Calculated properties

Compound, System, Method, Remark, Energy per atom relative to the bulk metal [eV], Binding energy per atom against free atoms (positive if bound) [eV]
"Rh_3 on F-terminated Si(100)-(2×1), one F per dimer atom", "putative ground state, reactive adsorption included", r²SCAN+rVV10, "this method missed its lab check; may include a change of the surface itself; an atom lies within the surface; it reacts with the surface, and a lower structure may well be missing", 0.41, 5.37